DFT results

[r2SCAN+rVV10] substrate-free ZrO2 film 6 cation layers thick, cut parallel to the (100) plane of the non-polar Pbcn crystal, indexed on a 5.0 × 5.6 × 5.2 Å cell, at +1.5% biaxial strain, bare (remark: not checked against measurements; the Pbcn crystal isn't quite a minimum): spacing between cation layers 1 and 2 (counted from the surface, mean of both faces) = 2.454 Å, spacing between cation layers 2 and 3 (counted from the surface, mean of both faces) = 2.496 Å, spacing between cation layers 3 and 4 (counted from the surface, mean of both faces) = 2.478 Å
[r2SCAN+rVV10] substrate-free Hf0.5Zr0.5O2 film 6 cation layers thick, cut parallel to the (100) plane of the non-polar Pbcn crystal, indexed on a 4.9 × 5.7 × 5.2 Å cell, Hf and Zr in alternate planes, in-plane lattice relaxed, with areas as cut, bare (remark: not checked against measurements): spacing between cation layers 1 and 2 (counted from the surface, mean of both faces) = 2.402 Å, spacing between cation layers 2 and 3 (counted from the surface, mean of both faces) = 2.410 Å, spacing between cation layers 3 and 4 (counted from the surface, mean of both faces) = 2.409 Å